| Formula | Symmetry | System | Method | Remark | Result |
|---|---|---|---|---|---|
| CuAl8 | I4/mmm | - | r2SCAN | - | density of states within about 0.2 eV of the Fermi level 0.305 states/eV per atom |
| MoCo3Si4 | R3, #146 | - | PBEsol | - | density of states within about 0.2 eV of the Fermi level 0.747 states/eV per atom |
| MnCo3 | P6_3/mmc, #194 | - | HISS | - | calculated band gap 0.00 eV |
| Ti4HfSiN2 | P-6m2, #187 | - | SevenNet-0 (machine-learned potential) | - | formation energy -1.13 eV per atom |
| SiSeS | Pccm | - | rev-vdW-DF2 | doubtful: it relaxed to a cell whose proportions differ from the given one's by over 8% | calculated band gap 1.62 eV |
| Co3RuAg6Cu6 | Pm, #6 | uniaxial strain ∥ [100]: +0.5% | PBEsol | - | net magnetic moment 0.33 μB per atom |
| CsNaBr2 | P4/nmm, #129 | - | HSE06 | - | mean electron effective mass 0.37 electron masses |
| SrRuSn3 | I4mm, #107 | - | PET-OMat-S (machine-learned potential) | - | shear modulus (Hill average) 17.24 GPa; Young's modulus (Hill average) 47.15 GPa; elastic constant C11 85.28 GPa; elastic constant C12 38.60 GPa; elastic constant C13 51.40 GPa; elastic constant C33 82.14 GPa |
| CoB | P-6m2 | on the lattice of RuB | PBEsol+SOC | - | net magnetic moment 0.16 μB per atom |
| NbPtSe2Te2 | - | 2D slab | r2SCAN | - | calculated band gap 0.00 eV |
| BaCaPH | P63mc | - | PBEsol | - | hole mass (harmonic mean over directions) 1.530 m_e; shear modulus (Hill average) 17.71 GPa; Young's modulus (Hill average) 45.78 GPa; elastic constant C11 67.99 GPa; elastic constant C12 31.67 GPa |
| Al5InP2As4 | P3m1, #156 | uniaxial strain ∥ [1-100]: +1% | HSE06 | - | lattice constant a 4.038 Å; lattice constant c 19.68 Å; density 3.678 g/cm³; mean distance to the nearest neighbour 2.441 Å; shortest distance from In to its first shell of neighbours 2.552 Å; longest distance from In to its first shell of neighbours 2.554 Å |
| Y5AgIn4 | P4/mmm | - | PBEsol | - | density of states within about 0.2 eV of the Fermi level 0.703 states/eV per atom |
| TiNbS | P4/nmm, #129 | - | rev-vdW-DF2 | - | volume 16.4 Å³ per atom |
| Sr4Ga6O12S | I-43m | - | r2SCAN | - | lattice constant a 9.513 Å; density 3.830 g/cm³; mean distance to the nearest neighbour 1.991 Å; shortest distance from O to its first shell of neighbours 1.840 Å; longest distance from O to its first shell of neighbours 1.840 Å |
| LiOsCl6 | R-3 | - | r2SCAN | - | volume 22.7 Å³ per atom |
| Sr2LaSnO | P4/mmm, #123 | - | SevenNet-0 (machine-learned potential) | - | lowest optical phonon at the zone centre (negative if imaginary) 49.44 cm⁻¹ |
| Sr2RuCuZn6 | C2/m, #12 | - | WC | - | density of states within about 0.2 eV of the Fermi level 0.457 states/eV per atom |
| karrooite (magnesium dititanate) | Cmcm, #63 | +1.6% biaxial strain in (010), no Poisson relaxation | rigid-ion Morse (force field) | - | energy relative to the unstrained cell 7.519 meV/atom; mean in-plane stress, positive in tension 6.227 GPa |
| MgCdHg2Te4 | P3m1, #156 | - | PBEsol+D3(BJ) | - | calculated band gap 0.00 eV |
| Mg2SnSiAs4 | I-42m, #121 | - | PET-MAD-S 1.6 (machine-learned potential) | - | lowest optical phonon at the zone centre (negative if imaginary) 73.58 cm⁻¹ |
| Pt3C | P6_322, #182 | - | r2SCAN | - | density 18.31 g/cm³; mean distance to the nearest neighbour 2.106 Å; lattice constant a 5.167 Å; lattice constant c 4.685 Å; mean distance from the Pt site to its 2 nearest neighbours 2.106 Å |
| Li2MgI4 | Cmmm, #65 | - | LDA | - | volume 28.4 Å³ per atom |
| KTlO | C2/m, #12 | +1.6% [100] uniaxial strain, lateral dimensions fixed | r2SCAN | - | mean electron effective mass 0.42 electron masses |